DFT results

HSE predicts that the (010) surface of CaMnF6 (space group C2/m) (8.6 Å film) has a net moment of 0.4 μB per atom.

HSE12 predicts that a sheet of cobaltous bromide (space group P3̄m1, trigonal) (1 monolayer) has a net moment of 1.0 μB per atom.

r2SCAN+rVV10 predicts that a (110)-oriented Mn₃Co surface (space group Fm3̄m, cubic) (d_slab = 4.0 Å) has a net moment of 3.6 μB per atom.

HSE gives CsNpCuS₃ (space group Cmcm, orthorhombic) a net moment of 0.5 μB per atom.

r²SCAN predicts that a (001)-oriented Al₂VO₅ surface (space group Cmcm, orthorhombic) (d_slab = 14.3 Å) has a net moment of 0.1 μB per atom.

HISS gives Fe₅GaAl₄ (space group P4/mmm, tetragonal) (remark: doubtful) a net moment of 0.8 μB per atom.

PBEsol+SOC predicts that the (100) surface of CoPtPdNi (space group I-4m2) (5.6 Å film) has a net moment of 0.9 μB per atom.

r2SCAN+rVV10 gives the (110) surface of SrCoTeO5 (space group C2/c) (10.4 Å film) a net moment of 0.4 μB per atom.

GGA-PBEsol predicts that Co₃PdNi₂ (space group P4/mmm, tetragonal) has a net moment of 1.1 μB per atom.

HISS gives ScMnPb (space group P4/nmm) a net moment of 1.3 μB per atom.

DFT-LDA gives a (110)-oriented full-Heusler TiCo₂Sn surface (d_slab = 4.2 Å) a net moment of 0.0 μB per atom.

HSE12s gives a (010)-oriented MgVO₃ surface (space group Cmcm, orthorhombic) (d_slab = 10.1 Å) a net moment of 0.2 μB per atom.

HISS predicts that gadolinium sesquitelluride (space group Pnma, orthorhombic) has a net moment of 2.8 μB per atom.

GGA-PBEsol gives a (112̄0)-oriented SrCuO₆I surface (space group P312, trigonal) (d_slab = 7.7 Å) a net moment of 0.1 μB per atom.

HSE gives the (110) surface of Sc4FeAl3 (space group P4/mmm) (9.1 Å film) a net moment of 0.2 μB per atom.

PBEsol+SOC predicts that a sheet of Sn₂NiF₆ (space group P3̄, trigonal) (1 monolayer) has a net moment of 0.2 μB per atom.

r²SCAN gives ZrFeNi3Pd (space group R3m) a net moment of 0.7 μB per atom.

r²SCAN predicts that PrVO₃ (space group Pm3̄m, cubic) has a net moment of 0.8 μB per atom.

HSE gives a (100)-oriented MnNi₂Cu surface (space group I4/mmm, tetragonal) (d_slab = 7.2 Å) a net moment of 1.4 μB per atom.

HSEsol gives a (001) film of MnSi2 (about 15 Å thick) a net moment of 0.6 μB per atom.

r²SCAN predicts that a (001)-oriented silver nickel oxide surface (space group C2/c, monoclinic) (d_slab = 5.0 Å) has a net moment of 0.3 μB per atom.

r²SCAN predicts that Ru₄Co₅ (space group I4/mmm, tetragonal) has a net moment of 1.2 μB per atom.

DFT-LDA predicts that a (101)-oriented RhCoP surface (space group P4/nmm, tetragonal) (d_slab = 9.0 Å) has a net moment of 0.1 μB per atom.

DFT-LDA predicts that Hf₂Ti₂Mn₃Ir (space group Pmmm, orthorhombic) has a net moment of 0.1 μB per atom.

GGA-PBEsol predicts that a (001) film of MnNi2 (about 11 Å thick ({100} on the underlying cubic axes), with Co for the outermost Mn) has a net moment of 1.3 μB per atom.

AM05 gives the (10-10) surface of TaCrAlC (space group P63mc) (10.3 Å film) a net moment of 0.2 μB per atom.

PBEsol+U predicts that a (010)-oriented barium nickel tetrafluoride surface (space group Cmc2₁, orthorhombic) (d_slab = 21.6 Å) has a net moment of 0.3 μB per atom.

r²SCAN predicts that a (110) film of PdNi₄ (t_film ≈ 9 Å, surface ∥ parent {100}_cubic) has a net moment of 0.7 μB per atom.

HLE17 predicts that a (110)-oriented CoPt₂Cu surface (space group P4/mmm, tetragonal) (d_slab = 3.8 Å) has a net moment of 0.6 μB per atom.

HSE predicts that a (001) film of ScZr₂Fe (approximately 8 Å thick, indexed in the ordered unit cell, with Co on the outermost Fe sites) has a net moment of 0.3 μB per atom.

r²SCAN gives a (001)-oriented Nb₄CrN₅ surface (space group I4/m, tetragonal) (d_slab = 4.3 Å) a net moment of 0.3 μB per atom.

WC gives a (010) film of HfCo₆Zn₅ (approximately 12 Å thick, {110} in cubic notation, with indium replacing the outermost zinc) (remark: doubtful) a net moment of 0.1 μB per atom.